Calculated properties

| compound | space group | system | theory | result |
|---|---|---|---|---|
| Au3Pd4Sc(100) surface | I4/mmm, No. 139 | 10.2 Å thick film | DFT (r2SCAN) | E_surf 1.45 J/m² |
| CuNiSbS3 | P212121 | (001) surface, 12.1 Å film | SOGGA | electron affinity (EA) 4.48 eV |
| Cd3Hg2S4Se | I-4m2, No. 119 | - | HISS | electron effective mass m* 0.13 m₀ |
| Au2BaBiSb(100) surface | P4/nmm, No. 129 | 7.4 Å thick film | DFT (r2SCAN) | E_surf 0.50 J/m² |
| Ga2LiSc2 | P4/mbm, No. 127 | - | DFT (r2SCAN) | mean atomic volume 19.2 Å³/atom |
| KN3 | R-3m | (11-20) surface, 8.3 Å film | DFT (PBEsol) | IP 4.95 eV |
| HgPoSe2 | C2/m, No. 12 | two-dimensional (2D) nanosheet, 3L | HSE06+D3 | calculated E_g^dir 1.250 eV |
| Cu3Au-type Mn3Sb(111) surface | - | 8.7 Å thick film | hybrid DFT (HSE06) | magnetic moment 3.00 μ_B/atom |